Calculated properties

With r2SCAN+rVV10, we obtain for Fd-3m ZrW2(111) on P-6m2 InSe(0001) (remark: this method failed a lab check: work of separation) a separation work of 2.08 J/m^2. Calculations on RhBi2 deposited on ZnO (0001) with r2SCAN with HSE06 band edges (remark: this method failed its lab check) yield an n-type barrier height of -0.66 eV and a p-type barrier height of 3.16 eV.